Computed values

bare W(110) versus amorphous Si₃N₄ with 4.3 NH₂ and 4.3 NH per nm², initial uptake of tetrakis(dimethylamido)hafnium after the inhibitor chlorotrimethylsilane (100 Pa; a full layer wherever it stays), precursor partial pressure 10 Pa
functional: transition-state theory on r²SCAN+rVV10 (no better than guessing on published processes)
remark: this method missed its lab check on sticking probabilities; first steps on ideal surfaces, not a film's selectivity; one patch of a glass that a learned potential made; the slab has a lower form; this approach missed its lab check on selectivity; uptake on W(110) may be too high
log10[uptake rate on W(110) / uptake rate on Si₃N₄] at 150 °C: -8.6
log10[uptake rate on W(110) / uptake rate on Si₃N₄] at 250 °C: -7.3
log10[uptake rate on W(110) / uptake rate on Si₃N₄] at 350 °C: -6.2

MoO2Cl2 adsorbed on Ir(111), with a quarter layer of O in fcc hollows (2×2), coverage 0.98 per nm², intact
functional: r²SCAN+rVV10
remark: a bond of the surface opens
shortest Cl(adsorbate)-Ir(surface) bond length: 2.41 angstrom
shortest O(adsorbate)-Ir(surface) bond length: 2.01 angstrom
shortest Mo(adsorbate)-O(surface) bond length: 1.81 angstrom
maximum change in Mo–Cl bond length upon adsorption: 0.222 angstrom
maximum change in Mo–O bond length upon adsorption: 0.139 angstrom

reduced-density amorphous InGaZnO₄ (ρ = 5.24 g cm⁻³), Ga atom (bonded to 4 O; 3.88 Å from the defect) at interstitial H (charge +1; as a hydroxyl; nearest metals Ga at 2.3 Å, Zn at 2.6 Å, In at 2.6 Å, Zn at 3.1 Å and Zn at 3.4 Å)
functional: LAK on r²SCAN geometries
remark: such values missed their lab check; a learned potential made the glass
gallium-71 quadrupolar coupling C_Q: -12.3 MHz

hexagonal LuPdIn (P6̄2m, hexagonal)
functional: RPBE + Boltzmann transport
remark: the same calculation in r2SCAN missed its lab check
a-axis phonon-limited resistivity at 673 K: 117 μΩ·cm
electron-phonon resistivity at 673 K along [001]: 56.3 μΩ·cm
average electrical resistivity over crystal directions at 673 K, phonon scattering only: 86.0 μΩ·cm

monoclinic ordered Hf₀.₅Zr₀.₅O₂ (P2₁, monoclinic), Ce dopant on a Zr site, alloy with an ordered atomic arrangement
functional: r²SCAN with HSE06 band edges
remark: a further charge may be stable; not checked against measurements
highest stable defect charge state: 0.00 e
lowest stable net charge: -1 e

gas-phase ion-pair formation e⁻ + Hacnac → CH3NHC(CH2)CHC(O)CH3⁺ (rearranged) + H⁻ + e⁻, parent molecule: 4-methylamino-3-penten-2-one
functional: B2GP-PLYP-D3(BJ)//ωB97X-D3(BJ)
remark: not checked against measurements
reaction threshold energy from thermochemistry at 0 K: 10.28 eV

monoclinic HfO2 (P21/c), N on O's site, in its lowest form at each charge
functional: DD-r²SCAN
remark: not checked against measurements
Ω_rel for q = +4 with E_F at the valence-band maximum: 7.9 Å^3
Ω_rel for q = +4 with E_F at the conduction-band minimum: 12.9 Å^3

aqueous oxidation of the Si-Si bond of Si(SiH3)(OH)2-SiH3 (a cluster model of silicon) by H2O2 with F⁻, extra explicit H2O: 3, etchant: 1 M and preassociated, oxidation: multistep
functional: ωB97M-V/SMD//B3LYP-D4
remark: this method missed its lab check; in ωB97M-V/SMD it lies below a neighboring minimum, so is no barrier from that side
relative Gibbs energy of TS1 (Si-O bond forming and H transfer, 25 °C, separated reactants taken as zero): 49.4 kJ/mol

amorphous SiO₂ after drying, with 1.4 free OH/nm² and exposed, strained Si centers, surface O atom (bonded to H and Si, and to Hf of the adsorbate; 0.2 Å below the adsorbate-free surface's top heavy atom) beside intact adsorbed HfF4, adsorbate coverage of 0.69 per nm²
functional: r²SCAN on r²SCAN+rVV10 geometries
remark: one small patch, and a learned potential made the glass; the surface is metastable, as it has a lower form; partly dissociated, with a bond stretched by over 18%; at best metastable, as a reacted form is lower
ground-state QTAIM charge of O: -1.45 e
final-state partial charge on O from Bader analysis, including the charge of the core hole: -0.84 e

aqueous [LaF2(H2O)6]⁺, dodecahedral, singlet
functional: B3LYP-D4/C-PCM with 12 explicit outer waters
average bond distance r(La–F): 2.409 angstrom
mean La–O(water) bond distance: 2.690 angstrom
hydrogen-bond number N_HB (donor: solute, acceptor: outer waters): 12
number of hydrogen bonds accepted from outer-sphere water molecules: 8

calcium and molybdenum co-doped HfO₂, monoclinic P21/c polymorph, 6.25% and 6.25% of cation sites respectively, stress-free, Hf₂₈Ca₂Mo₂O₆₄ SQS supercell, one configuration
functional: r²SCAN+rVV10
remark: not checked against measurements
energy above the polar orthorhombic phase (Pca2_1): -30.3 meV per formula unit

Fe in place of Ti paired with a vacancy of O at the head-to-tail 90° domain wall on (101) in tetragonal PbTiO3, charge +1, defect at (0.5, 0.5, 0.5) and (0.5, 0, 0.5) of the non-polar parent's cell, one defect per 89 Å² of wall
functional: r²SCAN on r²SCAN+rVV10 geometries
remark: not checked against measurements; the periodic cell distorts the wall's potential step; uncorrected for its images' field, which can attract the wall
defect–domain-wall binding energy (positive = attractive): 0.280 eV
absolute difference in defect energy between the two domains: 0.005 eV